[optPBE-vdW] FeCo3Rh4As8 [Cm, #8] (remark: doubtful: it includes the strain energy of another functional's geometry): energy of mixing ΔE_mix (reference states: CoRhAs2 and FeRhAs2, both in space group Pmn21) = -2.025 meV atom⁻¹